Calculated properties

* orthorhombic KV2O4(IO3)3 (Ima2, no. 46): r2SCAN meta-GGA average electron effective mass 3.80 m_0